compound & space group & theory & bulk modulus [GPa] \\
\hline
CdMg5Se6 & P3m1 & DFT-LDA & 52 \\
aluminum gallium arsenide AlGaAs$_{2}$ & #123 & PET-OMAD-S (machine-learned potential) & 78 \\
Fe$_{2}$CoNi intermetallic & #63 & PET-OMat-S (machine-learned potential) & 179 \\
Ti3Ta2Si3 & Ama2 & PET-OMAD-S (machine-learned potential) & 160 \\
B$_{2}$Ga$_{4}$P$_{3}$Sb$_{3}$ & #1 & PET-MAD-S 1.6 (machine-learned potential) & 78 \\
CGe$_{3}$Si$_{4}$Sn$_{2}$ & #8 & MACE-MPA-0 (machine-learned potential) & 68 \\
magnesium zinc aluminum oxide MgZnAl$_{4}$O$_{8}$ & #216 & MACE-MPA-0 (machine-learned potential) & 192 \\
Ge4SnSiN8 & R3m & DFT (PBE) & 211 \\
Zn5Se2Te3 & R3m & Stillinger-Weber (force field) & 70 \\
As$_{4}$Ga$_{6}$NP & #8 & GFN1-xTB (tight binding) & 63 \\
Al$_{3}$As$_{2}$InP$_{2}$ & #6 & GFN1-xTB (tight binding) & 65 \\
W14TaMo & I-42m & EAM (force field) & 264 \\